Computed values

r²SCAN predicts that WTeO5 (P21) has a largest transverse coefficient e31,f of a clamped film of 4.85 C/m² and a largest harvesting figure e31,f²/ε of 71.6 GPa.